orthorhombic bismuth selenoiodide (Pnma, no. 62)
functional: r2SCAN+rVV10 shifted to the HSE06 gap
long-wavelength refractive index: 3.13
ε_∞: 9.78
refractive index at 589 nm: 3.71
Δn(λ → ∞): 0.333
optical anisotropy Δn (589 nm): 0.521
energy at which direct absorption first reaches 1 per micrometre: 2.23 eV

tetragonal Fr5CuO2Se (P4/mmm, no. 123)
functional: r2SCAN+rVV10 shifted to the HSE06 gap
long-wavelength refractive index: 1.93
ε_∞: 3.72
refractive index at 589 nm: 2.03
Δn(λ → ∞): 0.012
optical anisotropy Δn (589 nm): 0.024
energy at which direct absorption first reaches 1 per micrometre: 3.03 eV

Ag3Bi3TiS8 (R-3m)
functional: r2SCAN shifted to the HSE06 gap+SOC
long-wavelength refractive index: 3.94
ε_∞: 15.5
refractive index at 589 nm: 4.04
Δn(λ → ∞): 0.760
optical anisotropy Δn (589 nm): 0.301
energy at which direct absorption first reaches 1 per micrometre: 1.16 eV

antifluorite magnesium plumbide
functional: r2SCAN shifted to the HSE06 gap
long-wavelength refractive index: 4.37
ε_∞: 19.1
refractive index at 589 nm: 5.00
energy at which direct absorption first reaches 1 per micrometre: 0.85 eV
theoretical blueshift of the absorption onset from the bandgap: 0.63 eV
energy at which direct absorption first reaches 10 per micrometre: 1.49 eV

BaMn(SO4)2 (C2/m)
functional: r2SCAN+U shifted to the HSE06 gap
long-wavelength refractive index: 1.62
ε_∞: 2.63
refractive index at 589 nm: 1.63
Δn(λ → ∞): 0.031
optical anisotropy Δn (589 nm): 0.032
reciprocal dispersive power: 71

tetragonal Cs2RhBr5 (I4mm, no. 107)
functional: r2SCAN+rVV10 shifted to the HSE06 gap
long-wavelength refractive index: 1.92
ε_∞: 3.68
refractive index at 589 nm: 2.11
Δn(λ → ∞): 0.145
optical anisotropy Δn (589 nm): 0.300
energy at which direct absorption first reaches 1 per micrometre: 2.14 eV

triclinic Fe7O8 (P-1, no. 2)
functional: r2SCAN+U shifted to the HSE06 gap
long-wavelength refractive index: 2.32
ε_∞: 5.39
refractive index at 589 nm: 2.26
Δn(λ → ∞): 0.170
optical anisotropy Δn (589 nm): 0.391
energy at which direct absorption first reaches 1 per micrometre: 1.49 eV

B1 calcium sulfide
functional: r2SCAN shifted to the HSE06 gap
long-wavelength refractive index: 2.12
ε_∞: 4.50
refractive index at 589 nm: 2.20
reciprocal dispersive power: 20
energy at which direct absorption first reaches 1 per micrometre: 4.32 eV
theoretical blueshift of the absorption onset from the bandgap: 0.91 eV